First-principles data

crystal & theory & Hf-N distance in the transition state (breaking bond) [Å] & magnitude of the transition state's imaginary frequency (rigid slab) [cm-1] & net Bader charge on the adsorbate in the transition state [e] & zero-point correction to the forward barrier [eV] \\
\hline
reaction Hf(CH3O)(MeCp)2(NH3)* → Hf(CH3O)(MeCp)2* + NH3* on Hf/N-terminated HfN(100) & rev-vdW-DF2 & 2.94 & 159 & -0.49 & 0.05 \\